DFT results

We ran a test of r2SCAN's magnetic order (no splitting calculated) on Ca2PtRhO6 [P21/m, No. 11] and found that its HSE06 mean altermagnetic band splitting is 0.000 eV.
We ran a test of r2SCAN's magnetic order (no splitting calculated) on cubic spinel LiRh2O4 and found that its HSE06 mean altermagnetic band splitting is 0.000 eV.
We ran a test of r2SCAN+U+rVV10's magnetic order (no splitting calculated) on Cs2FeAuCl6 [I4/mmm] and found that its HSE06 mean altermagnetic band splitting is 0.000 eV.
We ran a test of r2SCAN+U+rVV10's magnetic order (no splitting calculated) on FeCr2Cl6 [Pnnm, No. 58] and found that its HSE06 mean altermagnetic band splitting is 0.000 eV.